Calculated properties

Task: estimate the r2SCAN on HSE06 geometries result for a magnesium-for-gallium substitution adjacent to a cadmium-for-gallium substitution in zinc-blende gallium phosphide in F-43m (charge -1, spin 1/2, about Cs symmetry, nucleus: P with 2 Ga at 2.30 to 2.31 Å, 1 Mg at 2.49 Å and 1 Cd at 2.52 Å, with the most spin).
Answer: integrated spin magnetization in the atom's Voronoi volume 0.276 electrons

Q: What does PBEsol on HSE06 geometries give for a germanium-for-silicon substitution adjacent to a carbon-for-silicon substitution in beta-silicon nitride (charge -1, spin 1/2, about C1 symmetry, nucleus: Si with 4 N at 1.73 to 1.77 Å, 2.99 Å from the atom with the most spin)?
A: The integrated spin magnetization in the atom's Voronoi volume is 0.024 electrons.